Task: estimate the r²SCAN result for Ti2RuOs4Ge3 in #166.
Answer: density 13.96 g/cm^3, atomisation energy per atom 6.34 eV atom⁻¹ and D(E_F) 0.08 per eV per atom

Q: What does AFQMC on cohesion (against r²SCAN) give for chalcopyrite NaPN2?
A: The AFQMC correction to the cohesive energy is 0.03 eV atom⁻¹.

Q: What does r²SCAN+U give for MnTcO3 in #148?
A: The density is 5.89 g/cm^3.

Task: estimate the r²SCANh result for ZrIrZnAl in #216.
Answer: magnetization M 0.00 μB per atom

Task: estimate the an optimally tuned hybrid (PBE-based) result for Hg2AuS2F in #5.
Answer: tuned short-range Hartree–Fock exchange fraction 31.9 % and spread of the WF selected for tuning 1.30 Å²

Q: What does PBE give for HfFe3B2 in P6/mmm (no spin)?
A: The ΔE_f is -0.45 eV atom⁻¹.

Q: What does HSE06 give for CaAl2ThO6 in #155?
A: The calculated bandgap energy is 6.55 eV.

Task: estimate the r²SCAN+U+rVV10 result for BiMnF6 in #84.
Answer: ΔE_f -2.66 eV atom⁻¹

Task: estimate the HSE06 result for Rb2Hg(TeO3)2 in #166.
Answer: calculated bandgap energy 3.81 eV

Q: What does r²SCAN give for BaAg2TiS4 in #121?
A: The ΔE_f is -1.26 eV atom⁻¹.

Task: estimate the the learned potential PET-OMATPES, at its own relaxed structure and not DFT's result for Tl3Fe3B2O9 in P321.
Answer: MLIP-relaxed volume 13.96 Å³ per atom, MLFF-predicted E_form after MLFF relaxation -1.594 eV atom⁻¹ and MLIP energy above competing phases (MLIP-relaxed structures) 66 meV/atom

Q: What does r²SCAN+U+rVV10 give for FeNbI6 in P-31m (remark: the magnetic order is undecided)?
A: The magnetization M is 0.00 μB per atom.

Q: What does r²SCAN give for NaLaFe2O6 in Fm-3m?
A: The magnetization M is 0.76 μB per atom.

Q: What does r²SCAN+rVV10 give for Ge4Te3Se in R3m?
A: The ΔE_f is -0.07 eV atom⁻¹.

Task: estimate the r²SCAN+rVV10 result for RbPbCl3 in #62.
Answer: density 4.44 g/cm^3, decomposition energy (negative if stable) 14 meV/atom and atomisation energy per atom 3.38 eV atom⁻¹

Task: estimate the r²SCAN+U+rVV10 result for MnTiBr5 in #8 (remark: the magnetic order is undecided).
Answer: magnetization M 0.86 μB per atom

Task: estimate the r²SCAN result for Sc4MgAl8 in #87.
Answer: ΔE_f -0.33 eV atom⁻¹

Q: What does r²SCAN give for a (100) slab of ScOs in #221?
A: The E_surf is 2.23 J/m^2.

Task: estimate the PBE result for orthorhombic Sb2O3 in #56.
Answer: magnetization M 0.00 μB per atom

Q: What does HSE06 give for TlY2AsSe2 in #166?
A: The calculated minimum direct energy gap is 1.89 eV.

Q: What does r²SCAN give for KTaSe3 in #4?
A: The ΔE_f is -1.11 eV atom⁻¹.

Task: estimate the r²SCAN+U result for Li2CoSiO4 in #82.
Answer: largest site-resolved magnetic moment 2.49 μB, spontaneous magnetization 0.00 T and E(lowest non-FM order) − E(FM) -1 meV per magnetic atom

Q: What does HSE06 give for Ra2HgAs2 in #72?
A: The calculated minimum direct energy gap is 0.97 eV.

Task: estimate the r²SCAN result for Cs3Al2F9 in #160.
Answer: magnetization M 0.00 μB per atom

Q: What does PBE give for Hf(SeO3)2 in #14?
A: The ΔE_f is -1.68 eV atom⁻¹.

Task: estimate the r²SCAN result for Ta3Co2PtSn3 in Imm2.
Answer: magnetization M 0.00 μB per atom

Q: What does r²SCAN+rVV10 give for LiRuBrF5 in P4/n?
A: The largest site-resolved magnetic moment is 1.52 μB, the spontaneous magnetization is 0.00 T and the E(lowest non-FM order) − E(FM) is -39 meV per magnetic atom.

Task: estimate the r²SCAN result for Ca2Fe2O5 in Ima2.
Answer: magnetization M 0.00 μB per atom

Q: What does r²SCAN+rVV10 give for Cd3Si13P12Cl10 in #157?
A: The magnetization M is 0.00 μB per atom.

Task: estimate the an optimally tuned hybrid (PBE-based, with a spin-orbit correction) result for B2SeS in #160.
Answer: calculated E_g,dir − E_g,fund (OT hybrid functional) 1.28 eV

Task: estimate the r²SCAN result for AgHg(SeO4)2 in P-1.
Answer: V/N 14.1 Å³ per atom

Task: estimate the PBE result for AgSeS2 in C2.
Answer: ΔE_f 0.09 eV atom⁻¹